DFT results

Within DFT (PBEsol), a boron substitutional on carbon in ScLiC2O6 (space group R-3) (1 in 8) is found to have a net μ_spin per cell of 0.999 μB and a maximum spin magnetic moment on a single atom of 0.119 μB.